Crystal  Space group  Case  Functional  Result
MoPt3Cu2  P4/mmm  -  PBEsol+SOC  average DOS within approximately ±0.2 eV of the Fermi level 0.662 states/eV per atom
Ti3Sb  Pm-3n, No. 223  -  LAK  average DOS within approximately ±0.2 eV of the Fermi level 1.601 states/eV per atom
ScMn5  P6/mmm, No. 191  at the lattice parameters of ScCo5  DFT-LDA  average DOS within approximately ±0.2 eV of the Fermi level 1.683 states/eV per atom; maximum spin magnetic moment on a single atom 0.000 μB
La4AsPTe2  Pmm2, No. 25  ε_biax = -3% in the (001) plane  optB86b-vdW  average DOS within approximately ±0.2 eV of the Fermi level 0.351 states/eV per atom